Calculated properties

monoclinic In5Rh2 [C2/m, #12] by r2SCAN meta-GGA => field gradient Vzz (Rh) -1.20 ×10²¹ V/m², field gradient's asymmetry (Rh) 0.79
tetragonal Al2CaY2 [P4/mbm, #127] by r2SCAN meta-GGA => field gradient Vzz (Al) 1.99 ×10²¹ V/m², field gradient's asymmetry (Al) 0.45, quadrupole coupling size (Al) 7.04 MHz, highest NQR line (Al) 2.04 MHz
orthorhombic AlSi3Y3 [Cmcm, #63] by r2SCAN meta-GGA => field gradient Vzz (Al) -1.78 ×10²¹ V/m², field gradient's asymmetry (Al) 0.23, quadrupole coupling size (Al) 6.33 MHz, highest NQR line (Al) 1.88 MHz
hexagonal Al5Ca2SnSr3 [P-6m2, #187] by r2SCAN meta-GGA => field gradient Vzz (Ca) 0.04 ×10²¹ V/m², field gradient's asymmetry (Ca) 0.00, quadrupole coupling size (Ca) 0.043 MHz, highest NQR line (Ca) 0.009 MHz, field gradient Vzz (Sn) 1.60 ×10²¹ V/m², field gradient's asymmetry (Sn) 0.00